DFT results

Calculations on ordered Sn0.5Ge0.5Se [Pmc21] with r2SCAN+rVV10 yield a density of 5.73 g/cm³, an energy above competing phases of 21 meV/atom and a cohesive energy of 3.57 eV/atom.

Calculations on a neutral Ag vacancy in Na4Ag2FeCl8 [I4/mmm] with r2SCAN+rVV10 yield a change of the net moment by a vacancy of 0.00 μB.

With r2SCAN meta-GGA, we obtain for Y5Ru3 [I4/mcm] a formation energy of -0.28 eV per atom.

With r2SCAN+rVV10, we obtain for Mg4 Na1 Ti1 [Pmma] a formation energy of 0.11 eV per atom.

Calculations on corundum-type In2O3 with HSE06 hybrid DFT yield a net magnetic moment of 0.00 μB per atom.

Calculations on Hf6 N9 Rb2 [R-3] with r2SCAN meta-GGA yield a volume of 15.4 Å³ per atom.

With r2SCAN meta-GGA, we obtain for Mg1 Ni1 Pr4 [F-43m] a formation energy of -0.15 eV per atom.

Calculations on ZnGaBr3 [P21/c] with HSE06 hybrid DFT yield a calculated band gap of 4.09 eV.

Calculations on Ba2 Ga1 Nb1 O6 [P-3m1] with HSE06 hybrid DFT yield a calculated least direct gap of 4.59 eV and a calculated band gap with spin-orbit coupling of 4.58 eV.

With r2SCAN+rVV10, we obtain for Ca3Cd2O5 [Immm] a shear modulus of 72 GPa and a Young's modulus of 182 GPa.

Calculations on Ag6 Ba5 C32 [P2/m] with r2SCAN+rVV10 yield a bulk modulus of 90 GPa.

Calculations on the (001) facet of Al2 Li1 Sb1 Te2 [I-4m2] with HSE06, as a correction to r2SCAN+rVV10 yield an ionisation energy by HSE06 of 4.18 eV and an electron affinity by HSE06 at the most stable face of 2.14 eV.